Simulation summary

[LDA+U] BaSnTi2O6 (Cm): calculated band gap = 2.05 eV
[evGW0@r2SCAN] Rb2CsNbO4 (I-42m), +3% shear strain between [001] and [100]: calculated band gap = 5.47 eV
[r2SCAN+SOC] BaNbS3 (Pm-3m), +0.5% biaxial strain in the (001) plane: calculated band gap = 0.00 eV
[DFT (LDA)] RbBr (R3m), on the lattice of RbCl: mean electron mass = 0.34 m_e
[DFT-r2SCAN] Ba4Pd4Li3CuZn4 (R3m): energy of formation = -0.41 eV/atom
[DFT-r2SCAN] Ti4Mn3Rh (P4/mmm): density of states within about 0.2 eV of the Fermi level = 0.814 states/eV per atom
[DFT-HSE06] Mg6S5Se (C2/m): calculated band gap = 3.54 eV
[BLYP] HfTiRhAu3 (P4mm): volume = 18.4 Å³/atom